First-principles data

| Crystal | Space group | System | Functional | Remark | Result |
|---|---|---|---|---|---|
| Pb6SSe3Te2 | Cm | - | r2SCAN meta-GGA | - | calculated bandgap 0.71 eV |
| Fe2Si | I4/mmm | Ga substituting for Si, 1 in 9 | DFT (PBEsol) | - | density of electronic states g(E) within roughly 0.4 eV on either side of the Fermi level 0.883 states/eV per atom; spin polarisation of the electronic states near the Fermi level 24.80 %; cell spin magnetic moment 20.03 μB; highest spin moment of any atom 1.246 μB |
| ordered Mg0.5Zn0.5F2 | Cmmm | neutral Mg-site vacancy, -2% equibiaxial strain parallel to (001) ({001} of the underlying tetragonal lattice), 24-atom simulation cell, pure elements as reservoirs | DFT (PBE) | - | formation enthalpy 11.64 eV |
| tetragonal GeS2(110) surface | I-42d | 5.9-Å-thick slab | DFT (PBEsol) | - | electron affinity (EA) 4.64 eV |
| NbO10Ta2V | Amm2 | - | DFT (PBE) | - | formation enthalpy -2.57 eV per atom |
| Hf3SSe7Zr | Cm | two-dimensional crystal, 2L | PBE+D3(BJ) | - | electron affinity (EA) 5.12 eV |
| CoNiSi2(001) surface | P21 | 8.8-Å-thick slab | AM05 | - | work function Φ 4.58 eV |
| InGaSe2 | P3m1 | Sn substituting for Ga (site 2 of 4), 8.33% Sn | PBEsol+D3(BJ) | doubtful | cell spin magnetic moment 0.245 μB; highest spin moment of any atom 0.054 μB |